DFT results

When LuScSe4 [P4mm] (1 + 1 superlattice) is calculated with LDA, the density of states within about 0.4 eV of the Fermi level is 0.174 states/eV per atom.
We ran PET-OMat-S (machine-learned potential) on Hf4Ni [I4/mmm] and found that its elastic constant C44 is 58.75 GPa, its highest zone-centre vibration of the computed cell is 141.0 cm⁻¹, its Poisson's ratio (Hill average) is 0.325, its longitudinal speed of sound in a polycrystal is 3.524 km/s, its transverse speed of sound in a polycrystal is 1.795 km/s and its elastic Debye temperature is 221.7 K.
We ran HSE06 on BiInO3 [P6_3/mmc, hexagonal] and found that its calculated band gap is 2.14 eV.
When Ba2BiO6Sb [Cm, monoclinic] (superlattice period 2 + 2) is calculated with PBEsol, the electron effective mass is 0.25 electron masses.